formula; space group; system; measured; theory; result
La16CuSi11; P-4; -; -; DFT (r2SCAN); "mass density 5.32 g cm⁻³; E_compound − E_competing phases 23 meV/atom; E_coh 4.91 eV atom⁻¹; density of states at the Fermi level 0.43 per eV per atom"
Ba3SnN (barium tin nitride); P4/mmm, #123; -; -; DFT (r2SCAN); "mass density 5.32 g cm⁻³; E_compound − E_competing phases 63 meV/atom; E_coh 3.52 eV atom⁻¹; density of states at the Fermi level 0.64 per eV per atom"
Sc8C3N; R-3m, #166; -; -; DFT (r2SCAN); "mass density 3.30 g cm⁻³; E_compound − E_competing phases -1 meV/atom; E_coh 5.79 eV atom⁻¹; density of states at the Fermi level 0.41 per eV per atom"
YBi3O6 (yttrium bismuth oxide); Pa-3, #205; -; -; DFT (r2SCAN); "mass density 7.89 g cm⁻³; E_coh 4.66 eV atom⁻¹"
BiInO2; R-3m; -; -; r²SCAN+rVV10; "mass density 8.89 g cm⁻³; E_compound − E_competing phases 60 meV/atom; E_coh 4.14 eV atom⁻¹; density of states at the Fermi level 0.13 per eV per atom"
ScSbTe3; P21/m; -; -; r²SCAN+rVV10; "mass density 5.72 g cm⁻³; E_compound − E_competing phases 12 meV/atom; E_coh 3.68 eV atom⁻¹"
La-Cu compound LaCu3; Cmcm, #63; -; -; DFT (r2SCAN); "mass density 7.73 g cm⁻³; E_compound − E_competing phases 24 meV/atom; E_coh 4.04 eV atom⁻¹; density of states at the Fermi level 0.51 per eV per atom"
CaZn2; P63/mmc; -; -; DFT (r2SCAN); "mass density 4.86 g cm⁻³; E_compound − E_competing phases 21 meV/atom; E_coh 1.97 eV atom⁻¹; density of states at the Fermi level 0.43 per eV per atom"
HfTiC2; R-3m; -; -; DFT (r2SCAN); "mass density 9.16 g cm⁻³; E_compound − E_competing phases 48 meV/atom; E_coh 7.57 eV atom⁻¹; density of states at the Fermi level 0.12 per eV per atom"
CsSbF6; R-3, #148; -; -; r²SCAN+rVV10; "mass density 4.46 g cm⁻³; E_compound − E_competing phases -98 meV/atom; E_coh 3.95 eV atom⁻¹"
SrB2 (strontium boride); P6/mmm, #191; -; -; DFT (r2SCAN); "mass density 4.32 g cm⁻³; E_coh 4.61 eV atom⁻¹; density of states at the Fermi level 0.477 per eV per atom"
Ag6CdBr8 (silver cadmium bromide); Fm-3m, #225; -; -; r²SCAN+rVV10; "mass density 6.20 g cm⁻³; E_compound − E_competing phases 3 meV/atom; E_coh 2.70 eV atom⁻¹"
In2Se2S; I41md, #109; -; -; DFT (r2SCAN); "mass density 4.09 g cm⁻³; E_compound − E_competing phases 53 meV/atom; E_coh 3.23 eV atom⁻¹"
Y6GaSe3S2; C2/m, #12; -; -; r²SCAN+rVV10; "mass density 5.40 g cm⁻³; E_compound − E_competing phases 1 meV/atom; E_coh 5.58 eV atom⁻¹; density of states at the Fermi level 0.35 per eV per atom"
Ag3VO4 (silver vanadium oxide); C2/c, #15; -; -; r²SCAN+rVV10; "mass density 6.46 g cm⁻³; E_compound − E_competing phases -38 meV/atom; E_coh 4.50 eV atom⁻¹"
Zr16In8CN8; P3m1; no spin; -; DFT (r2SCAN); "mass density 7.24 g cm⁻³; E_coh 5.89 eV atom⁻¹; density of states at the Fermi level 0.373 per eV per atom"
rutile GeO2; -; -; density = 6.239 g/cm³ (α, tetragonal, 293 K), cohesive energy = 340.9 kcal/mol (rutile); r²SCAN+rVV10; "mass density 6.26 g cm⁻³; E_compound − E_competing phases -526 meV/atom; E_coh 5.16 eV atom⁻¹"
TiV2Si6 (titanium vanadium silicide); C222, #21; -; -; DFT (r2SCAN); "mass density 4.53 g cm⁻³; E_compound − E_competing phases 13 meV/atom; E_coh 5.15 eV atom⁻¹; density of states at the Fermi level 0.32 per eV per atom"
KAg6Se4 (potassium silver selenide); I4/mmm, #139; -; -; DFT (r2SCAN); "mass density 6.48 g cm⁻³; E_compound − E_competing phases 26 meV/atom; E_coh 2.87 eV atom⁻¹; density of states at the Fermi level 0.36 per eV per atom"
Zr2PdSb3; P-4m2; -; -; DFT (r2SCAN); "mass density 8.04 g cm⁻³; E_compound − E_competing phases 87 meV/atom; E_coh 4.52 eV atom⁻¹; density of states at the Fermi level 0.45 per eV per atom"
GaSiO3; P43212, #96; -; -; r²SCAN+rVV10; "mass density 3.23 g cm⁻³; E_compound − E_competing phases 186 meV/atom; E_coh 5.64 eV atom⁻¹"
SrScBi; I4/mmm; -; -; r²SCAN+rVV10; "mass density 6.02 g cm⁻³; E_coh 3.73 eV atom⁻¹; density of states at the Fermi level 0.658 per eV per atom"
CaGa2As2O7; R32, #155; -; -; r²SCAN+rVV10; "mass density 4.07 g cm⁻³; E_compound − E_competing phases 38 meV/atom; E_coh 4.85 eV atom⁻¹"
Li2Pt5Si3 (lithium platinum silicide); Cmc21, #36; -; -; DFT (r2SCAN); "mass density 12.23 g cm⁻³; E_compound − E_competing phases 21 meV/atom; E_coh 5.33 eV atom⁻¹; density of states at the Fermi level 0.29 per eV per atom"